Computed values

* C$_{12}$H$_{16}$OSe$_{2}$ (P-1, no. 2): r2SCAN+rVV10 carbon 2p occupation number per atom 2.9, occupied C 2p band center relative to the valence band maximum -5.38 eV, hydrogen 1s occupation number per atom 0.7, occupied H 1s band center relative to the valence band maximum -5.99 eV, oxygen 2p occupation number per atom 4.3, occupied O 2p band center relative to the valence band maximum -4.37 eV
* HgI$_{8}$Mn$_{3}$ (R-3m, no. 166): r2SCAN+U+rVV10 mercury 5d occupation number per atom 10, occupied Hg 5d band center relative to the valence band maximum -6.26 eV, manganese 3d occupation number per atom 5.2, occupied Mn 3d band center relative to the valence band maximum -3.90 eV, iodine 5p occupation number per atom 5.5, occupied I 5p band center relative to the valence band maximum -1.89 eV
* Ba$_{2}$CaCuF$_{14}$Fe$_{2}$ (C2/c, no. 15): r2SCAN+U electric field gradient V$_{zz}$ at Fe -3.02 ×10²¹ V/m², asymmetry parameter of the electric field gradient at Fe 0.84
* AgCa$_{6}$In$_{2}$ (P4$_{2}$/mnm, no. 136): r²SCAN unscreened Drude plasma frequency ħω_p 1.75 eV, lowest principal unscreened plasma frequency 1.38 eV, position of the lowest plasmon resonance 10.27 eV, LSPR quality factor −ε′/ε″ (λ = 633 nm) 0.92, solar absorptance α$_{s}$ (opaque) 34 %, visible transmittance T$_{vis}$ at a film thickness of 10 nm 39 %
* ZrIrBi (F-43m): r²SCAN G-modulus 62.9 GPa, Young's modulus of elasticity 165 GPa, Poisson's ratio σ 0.31, density ρ 12.2 g/cm3, bulk modulus under hydrostatic loading 146 GPa, universal anisotropy 0.01
* Ba$_{3}$CaTe$_{4}$ (Cmmm, no. 65): r2SCAN+rVV10 Bader partial charge averaged over Ba sites 1.40 e, Bader partial charge averaged over Ca sites 1.52 e, Bader partial charge averaged over Te sites -1.43 e
* Nb$_{6}$Rh$_{2}$Ta (C2/m, no. 12): r²SCAN nearest-neighbour Nb–Nb distance 2.77 Å, nearest-neighbour Ta–Rh distance 2.77 Å
* AuCu$_{3}$Sb$_{4}$Sr$_{2}$ (P-4m2, no. 115): r²SCAN volume-normalized absorption cross section of a small nanosphere in water (400–700 nm) 13 μm²/μm³, volume-normalized absorption cross section of a small nanosphere in water (700–1350 nm) 9.3 μm²/μm³